{"formula": "Hf₃Ni₄Ge₄", "sg": "Immm, #71", "case": "r²SCAN geometry, a < b < c setting", "xc": "r2SCAN + Boltzmann transport with a constant mean free path", "remark": "this method missed its lab check; so anisotropic that a polycrystal's value can lie far from the mean", "ordinary weak-field Hall coefficient at 295 K (negative if electron-like) (field along a) [×10⁻¹⁰ m³/C]": 7.11, "ordinary weak-field Hall coefficient at 295 K (negative if electron-like) (field along b) [×10⁻¹⁰ m³/C]": -12.9, "ordinary weak-field Hall coefficient at 295 K (negative if electron-like) (field along c) [×10⁻¹⁰ m³/C]": 30.6, "ordinary weak-field Hall coefficient at 295 K (negative if electron-like) (averaged over directions) [×10⁻¹⁰ m³/C]": 8.26}
{"formula": "initially bare bixbyite Y2O3(111), after adsorbing 3.1 HF per nm²", "case": "removal of one surface atom as YF3(g), 1.94 nm² cell", "xc": "RPBE//r2SCAN+rVV10", "remark": "not checked against measurements; an upper bound", "removal energy (at the easiest site found, with any ligands taken from the surface) [eV]": 4.40}